Q: What does r²SCAN+rVV10 give for Rb1 S3 Y1 Zn1 (Cmcm)?
A: The hole eff. mass (a direction) is 0.37 m₀, the c-axis hole effective mass is 3.3 m₀ and the hole effective mass along [010] is 4.3 m₀.

Task: estimate the r²SCAN+rVV10 result for Cs2CuPuBr6 (C2/m).
Answer: c-axis hole effective mass 7.3 m₀

Q: What does r2SCAN give for Bi1 Li1 O4 Pt2 (P4/nmm)?
A: The mh (∥ ab) is 0.61 m₀ and the c-axis hole effective mass is 0.39 m₀.

Q: What does r²SCAN+rVV10 give for Tl3Ge2Br7 (I4/mmm)?
A: The mh (∥ ab) is 0.089 m₀ and the c-axis hole effective mass is 37 m₀.

Task: estimate the r2SCAN result for CeAgF5 (C2/c).
Answer: hole effective mass mh* at 4° from the (100) normal 6.9 m₀ and hole effective mass at 4° from the c axis 18 m₀

Q: What does r2SCAN give for Ba2 Li2 N4 U1 (C2/m)?
A: The hole eff. mass (a direction) is 0.98 m₀, the hole effective mass along [010] is 0.99 m₀ and the effective mass of holes along c* is 5.6 m₀.

Q: What does r²SCAN+rVV10 give for Ag1 Cd1 K1 S2 (P2/c)?
A: The hole effective mass mh* at 8° from the (100) normal is 0.63 m₀, the hole effective mass along [010] is 1.3 m₀ and the hole effective mass at 8° from the c axis is 2.3 m₀.

Q: What does r2SCAN give for AcBeZrN3 (P21/m)?
A: The hole effective mass mh* at 5° from the (100) normal is 0.48 m₀, the hole effective mass at 5° from the c axis is 2.5 m₀ and the hole effective mass along [010] is 3.9 m₀.

Task: estimate the r²SCAN+rVV10 result for C₁₀H₁₂O₄ (P2₁/c).
Answer: hole effective mass along [010] 5.7 m₀, hole effective mass mh* at 2° from the (100) normal 8.4 m₀ and hole effective mass at 2° from the c axis 26 m₀

Q: What does r²SCAN+rVV10 give for C₁₀H₁₁ClO₄S (P2₁)?
A: The hole effective mass along [010] is 1.9 m₀ and the valence-band hole effective mass at an angle of 3° to the reciprocal axis c* is 27 m₀.

Task: estimate the r²SCAN+rVV10 result for Br2 Cl4 Cu1 Rb2 (I4/mmm).
Answer: mh (∥ ab) 1.1 m₀

Q: What does r²SCAN+rVV10 give for Sb2 Si1 (Pbam)?
A: The hole eff. mass (a direction) is 0.23 m₀, the c-axis hole effective mass is 0.59 m₀ and the hole effective mass along [010] is 0.75 m₀.